Rh2NiTi3 [P4/mmm] was studied in PET-OMat-S (machine-learned potential), where its Hill-averaged shear modulus G_H equals 44.19 GPa, its modulus of elasticity (Hill average) equals 122.2 GPa, its single-crystal elastic constant C11 equals 234.9 GPa, its single-crystal elastic constant C12 equals 132.6 GPa, its single-crystal elastic constant C13 equals 156.2 GPa and its single-crystal elastic constant C33 equals 209.2 GPa.